Computed values

rev-vdW-DF2 gives a sheet of SnGeSeTe (+3% uniaxial strain along a shortest lattice vector) (remark: doubtful) an ionization potential (IP) of 4.98 eV.
GGA-PBE gives a 2D form of WMo2Re2S10 an ionization potential (IP) of 4.72 eV.
r2SCAN meta-GGA gives a sheet of GeSb2STe3 (-1.5% uniaxial strain in its plane, at right angles to a shortest lattice vector) (remark: doubtful) an ionization potential (IP) of 5.01 eV.
DFT-LDA gives a sheet of Sn4S5Se3 (-1% uniaxial strain in its plane, at right angles to a shortest lattice vector) (remark: doubtful) an ionization potential (IP) of 6.20 eV.
PBE+D4 predicts that a 2D form of Bi2Se3 has an ionization potential (IP) of 5.94 eV.
PBE+D3(BJ)+U predicts that a 2D form of CdSn5O6 (remark: doubtful) has an ionization potential (IP) of 4.79 eV.
r2SCAN meta-GGA predicts that a 2D form of ZrSnS4 has an ionization potential (IP) of 6.86 eV.
r2SCAN meta-GGA gives a 2D form of WS2 (+3% in-plane biaxial strain) an ionization potential (IP) of 5.70 eV.
HSE06@PBE gives a sheet of MoSe2 (-2% biaxial strain in its plane) an ionization potential (IP) of 5.36 eV.
r2SCAN meta-GGA gives a 2D form of TlI an ionization potential (IP) of 5.29 eV.
revPBE predicts that a 2D form of MoTe2 has an ionization potential (IP) of 4.71 eV.
DFT-LDA gives a sheet of HfSSe (+0.8% biaxial strain in its plane) an ionization potential (IP) of 5.90 eV.
r2SCAN meta-GGA predicts that a 2D form of GeSb2SeTe3 (remark: doubtful) has an ionization potential (IP) of 4.63 eV.
rSCAN gives a 2D form of PbSe (remark: doubtful) an ionization potential (IP) of 4.91 eV.
BLYP gives a 2D form of ordered In0.5Ga0.5Se an ionization potential (IP) of 5.60 eV.
GGA-PBEsol predicts that a sheet of Ta2W2Se3STe4 has an ionization potential (IP) of 5.04 eV.
HSE06 hybrid DFT gives a 2D form of ordered Hf0.5Ti0.5S3 (+2% in-plane biaxial strain) (remark: doubtful) an ionization potential (IP) of 6.37 eV.
HSE06 hybrid DFT gives a 2D form of Sb2Te3 an ionization potential (IP) of 5.20 eV.
r2SCAN meta-GGA gives a 2D form of BiSbI6 an ionization potential (IP) of 6.56 eV.
GGA-PBE predicts that a 2D form of GaS (+4.5% in-plane biaxial strain) has an ionization potential (IP) of 6.04 eV.
HSE06@PBE gives a sheet of Sb2Se2Te (+2.25% uniaxial strain in its plane, at right angles to a shortest lattice vector) an ionization potential (IP) of 5.74 eV.
GGA-PBE gives a 2D form of YCl3 (-1.5% in-plane biaxial strain) an ionization potential (IP) of 8.36 eV.
HSE06@PBE gives a 2D form of ordered MoS0.5Se1.5 (remark: doubtful) an ionization potential (IP) of 5.37 eV.
HSE06 hybrid DFT gives a sheet of InSbTe3 (remark: doubtful) an ionization potential (IP) of 5.16 eV.